[r2SCAN ΔSCF on r2SCAN+rVV10 geometries] monoclinic HfO2(-111) hydroxylated to 2.3 bridged and 2.3 terminal OH groups/nm², Br atom (in Br2HHfO; bonded to Hf, and to Hf of the surface; one of 2 alike) of the adsorbed product of the step O-HfBr3* + H2O → O-HfBr2(OH)* + HBr (earlier: HfBr4 binds at O-H and loses Br as HBr), surface concentration Γ = 0.76 nm⁻² (remark: its lab check passed, but had no case like this; the product may have lower forms): EB(Br 3d5/2) (adsorbate-free surface E_vac = 0, calibrated to one experimental line) = 73.91 eV
[CCSD(T)//ωB97X-D3(BJ)] gas-phase ion-pair formation e⁻ + RhMe(CO)2 → Rh(CO)2⁺ + CH3⁻ + e⁻ (remark: not checked against measurements; a ground state's spin is unsure): thermodynamic threshold (T = 0 K) = 10.09 eV
[r2SCAN+rVV10] otherwise clean silicon (001)-(2×1) surface, reaction SiCl2* → SiCl* + Cl* (decomposition of an adsorbed fragment; the group's Cl moves to a surface Si atom that is two bonds from its site) bridging the two atoms of one dimer (Si and Si), lateral cell area of 2.36 nm²: d(Cl–Si) at the TS (bond formed) = 2.25 Å, TS bond length of the Si–Cl bond that is cleaved = 2.57 Å, lower bound on the magnitude of the imaginary frequency at the transition state = 94 cm⁻¹
[harmonic transition-state theory on rev-vdW-DF2] *CH3CHCH2 → *CH2CHCH2 + *H on CO*-precovered Rh(111), 9.9 CO* nm⁻², lateral cell area: 1.01 nm² (remark: this method missed its lab check on clean surfaces' barriers; any barrier to entering the layer is left out): common logarithm of the reaction probability per surface collision from the gas phase at 300 °C, layer blocking not included = -4.1